First-principles data

According to rev-vdW-DF2, the reaction CH3CH* + O* → CH3C* + OH* on Ru(10-15) has a d$_{TS}$(C-H), breaking bond of 1.48 angstrom, a TS H···O distance (bond formation) of 1.18 angstrom, a magnitude of the imaginary vibrational wavenumber at the saddle point, slab kept rigid of 1206 cm⁻¹, a net charge on the adsorbate at the saddle point (Bader partitioning) of -0.99 e and a ZPE correction to E$_a$,fwd of -0.15 eV.